First-principles data

PBEsol ΔSCF on r2SCAN+rVV10 geometries predicts that a surface Hf atom (bonded to 7 O; 1.6 Å below the adsorbate-free surface's top heavy atom) beside intact adsorbed CO on (-111)-oriented monoclinic HfO2 after surface hydroxylation (2.3 × 10¹⁴ terminal and 2.3 × 10¹⁴ bridging OH groups/cm²) (coverage = 0.76/nm2) (remark: its lab check passed, but had no case like this; its calibration, in a metal, may not carry over; less sure for a transition metal in a compound) has a Hf 4f7/2 core-electron binding energy (CEBE) from the adsorbate-free substrate's vacuum level on a scale anchored to one measured line of 21.28 eV.